When Fe on Ga's site next to Li on Ga's site in wurtzite GaN (space group P63mc) (charge 0, spin 5/2, about C1 symmetry) is calculated with hybrid DFT (HSE06) (remark: the ground state is unsure; may be spin-contaminated), the total iron spin population is 3.84 electrons, the total gallium spin population is 0.11 electrons, the total lithium spin population is 0.01 electrons and the total nitrogen spin population is 1.04 electrons.

When W on Hf's site next to interstitial H in monoclinic HfO2 (space group P21/c) (net spin 1 μB at charge -2 and 0 μB at charge -3) is calculated with HSE06 + one-dimensional multiphonon theory (remark: such values missed their lab check badly, and real capture can be far faster), the direct multiphonon electron capture cross-section at room temperature, charge state -2 is 4.7e-19 cm², the direct multiphonon electron capture cross-section at 150 K, charge state -2 is 2.9e-20 cm², the direct multiphonon electron capture cross-section at 450 K, charge state -2 is 1.7e-18 cm², the direct multiphonon electron capture coefficient at room temperature for the defect in charge state -2 is 4.4e-12 cm³/s and the Eσ for electron capture near 300 K, initial charge state q = -2 is 0.09 eV.

When a near-interface Ge vacancy in GeO2/Ge(001) (7.9 Å deep on the Ge side of interface 1, 4 Ge bonds at the site) is calculated with HISS (remark: one site in one model; not converged with the cell's size; the same calculation in HSE06 missed its lab check), the defect level (0/-1) above EV of germanium is 0.22 eV, the defect level (-1/-2) above EV of germanium is 0.47 eV and the defect level (-2/-3) above EV of germanium is 0.86 eV.

We ran r2SCAN-D4//ωB97X-D3(BJ) on the ligand redistribution SiH(CH3)3(g) + SiH4(g) → SiH2(CH3)2(g) + SiH3CH3(g) (remark: not checked against measurements) and found that its enthalpic barrier at 298 K from infinitely separated reactants along the singlet reaction path is 275.5 kJ/mol.

When the band of the C-C stretch of CH3 bonded to C (the highest in wavenumber of 3 such; 3 modes per cell) at the reacting site after the step Si-H* + Hf(NEt2)4 → Si-Hf(NEt2)3* + HNEt2 on Si(100)-(2×1), with one H on each dimer atom (1.2 nm² cell) is calculated with DFT-PBEsol (remark: the product may have lower forms), the intensity-weighted band center in the harmonic approximation is 1039 cm⁻¹.

We ran rev-vdW-DF2 on an ordered monolayer of the phosphonic acid C11H25O3P (R-PO(OH)2 → RPO3H* + ½ H2, R = undecyl) on clean Rh(111) (1-molecule cell, 4.02 molecules/nm²) (remark: this kind of calculation missed its lab check) and found that its molecular layer thickness, taken as the vertical distance from the uncoated surface's top atom to the layer's top atom, H not counted is 13.4 Å.

When a Li_C center in diamond (C) (charge -1, spin 1, about Cs symmetry, nucleus: C with 4 C at 1.49 to 1.55 Å, 1.49 Å from the atom with the most spin, mean of 2 alike) is calculated with r2SCAN on HSE06 geometries, the local spin population from Voronoi analysis is -0.002 electrons.

We ran DD-PBE0 on diffusion of the O vacancy along the Σ5 (310)[001] symmetric tilt grain boundary in rock-salt MgO (charge state of the defect: 0) (remark: the same calculation in r2SCAN missed its lab check; not relaxed in its magnetic state) and found that its barrier height for diffusive migration along [001] is 3.17 eV, its barrier height for diffusive migration along [1-30] is 3.61 eV, its lowest activation energy for migration along the boundary minus that in the bulk is -1.78 eV and its migration barrier in the easiest direction minus the bulk's, plus the segregation energy is -2.40 eV.

We ran transition-state theory on HSE06-D3(BJ)//r2SCAN+rVV10 on the reaction O-H* + SiH3(NiPr2) → O-SiH3* + HNiPr2 (first ligand exchange) on Si0.5Ge0.5(100) with Si–OH and Ge–H on each Si–Ge dimer, placed on alternate sides of the dimer row (surface cell area 1.22 nm²) (remark: r2SCAN+rVV10 missed its lab check on barriers; one random arrangement of the alloy) and found that its log10[k(100 °C)/s⁻¹], starting from the adsorbed state is 6.5, its log10[k(200 °C)/s⁻¹], starting from the adsorbed state is 7.7, its log10[k(300 °C)/s⁻¹], starting from the adsorbed state is 8.4 and its log10[k(400 °C)/s⁻¹], starting from the adsorbed state is 9.0.

When Li diffusing by the vacancy mechanism in Ti (space group P63/mmc, #194) (on the Ti sublattice, in a pair with one Ti vacancy) is calculated with PBEsol on r2SCAN geometries (remark: the same calculation in r2SCAN missed its lab check on differences between solutes; a structure wasn't relaxed in its final electronic state), the intrinsic diffusion activation energy (equilibrium vacancies) is 2.60 eV and the activation energy of diffusion at a fixed vacancy concentration is 0.39 eV.

When a free-standing wire, 0.76 nm across and running along [100], of hafnium nitride (HfN) (space group Fm-3m, #225) (modeled as a periodic Hf9N9 cell of 18 atoms) is calculated with RPBE on rescaled r2SCAN geometries (remark: this method missed its lab check on elements' work functions), the work function Φ is 2.47 eV.

We ran HSE06 on r2SCAN geometries on an O atom (bonded to 1 In and 2 Zn; to 2 In and 2 Zn without the defect; 3.56 Å from the defect) at an O vacancy holding one H (charge -1; as H on metal; the missing O was bonded to 2 In and 2 Zn; nearest metals Zn at 1.7 Å, Zn at 2.0 Å, In at 2.1 Å, In at 2.1 Å and In at 3.1 Å) in amorphous In-Ga-Zn oxide (In:Ga:Zn = 1:1:2) (remark: such values missed their lab check; a learned potential made the glass; it may ionize in a larger cell; metals trap two of the electrons, and in HSE06 such forms are almost never as stable as charge +1) and found that its C_Q (e²qQ/h) of ¹⁷O is -4.17 MHz.